Q: What does r²SCAN give for Ca on AlP(110)?
A: The interfacial energy γ is -1.96 J/m2.

Task: estimate the r²SCAN result for AlGaN₂(0001̄) with a LaZn₄ overlayer.
Answer: interfacial energy γ 1.09 J/m2

Task: estimate the r²SCAN+rVV10 result for the baddeleyite-type HfO₂(111)/Ni(111) interface.
Answer: separation between the metal and substrate slabs 1.42 Å

Task: estimate the r²SCAN+rVV10 with HSE06 band edges result for the orthorhombic Mo₂C(111)/SiO₂(001) (I4̄2d) contact (remark: this method failed a lab check: a barrier's change between two metals on one substrate).
Answer: Schottky barrier Φn 3.06 eV and Schottky barrier Φp 4.77 eV

Task: estimate the r²SCAN+rVV10 with HSE06 band edges result for the hexagonal SrCuAs(0001)/rhombohedral Al₂O₃(0001) heterointerface.
Answer: valence band offset Ev(SrCuAs) − Ev(Al₂O₃) 5.67 eV and conduction band offset Ec(SrCuAs) − Ec(Al₂O₃) -2.00 eV

Q: What does r²SCAN give for crystalline RuTi on an a-HfO₂ substrate, interfacial oxygen 7 nm⁻² (remark: a learned potential made the glass)?
A: The Φm,vac (separated metal slab) is 4.096 eV and the unrelaxed W_sep is 2.616 J/m2.

Q: What does r²SCAN+rVV10 give for the Na₂O(111)/CuZn(110) interface (remark: this method failed a lab check: a work of adhesion's change between two substrates)?
A: The W_sep is 0.51 J/m2, the metal–substrate work of adhesion Wa (not exceeding 2σ_metal) is 0.51 J/m2 and the contact angle (CA) is 133 degrees.

Task: estimate the HSE06 with spin–orbit coupling result for the CdMgTe (62.5% Cd)/InSb heterojunction, (110) orientation, at the in-plane lattice constant of InSb.
Answer: valence band offset Ev(Cd₀.₆₂₅Mg₀.₃₇₅Te) − Ev(InSb) -0.987 eV, computed band gap of Cd₀.₆₂₅Mg₀.₃₇₅Te 1.823 eV and computed band gap of InSb 0.077 eV